Calculated properties

formula & system & theory & remark & result \\
\hline
fluorinated monoclinic ZrO2(001), with 7.5 bridging F per nm², after adsorbing 0.9 HF per nm² & removal of one surface atom as ZrF4(g), 1.07 nm² cell & rev-vdW-DF2//r²SCAN+rVV10 & not checked against measurements; an upper bound & removal energy (at the easiest site found, with any ligands taken from the surface) 4.34 eV \\
N atom adsorbed on the clean Ir(111) surface & at an adsorbate coverage of 0.98 per square nanometre & rev-vdW-DF2 & - & shortest bond from adsorbate N to surface Ir 1.95 Å \\